Computed values

Q: What does r2SCAN ΔSCF on r2SCAN+rVV10 geometries give for a surface O atom (bonded to Hf, and to V of the adsorbate; 0.1 Å above the adsorbate-free surface's top heavy atom) beside the adsorbed product of the step O-H* + VOCl3 → O-VOCl2* + HCl on OH-terminated m-HfO2(-111) (terminal OH: 2.3 nm⁻², bridging OH: 2.3 nm⁻²) (θ = 0.76 nm⁻²) (remark: its lab check passed, but had no case like this; the product may have lower forms)?
A: The BE(O 1s) relative to E_vac of the surface prior to adsorption (single-line experimental calibration) is 535.87 eV, the O 1s binding energy shift relative to the substrate peak is 0.66 eV, the initial-state contribution to the O 1s core-level shift relative to the substrate peak is 0.98 eV and the core-hole screening contribution to the O 1s BE shift relative to the substrate signal is -0.32 eV.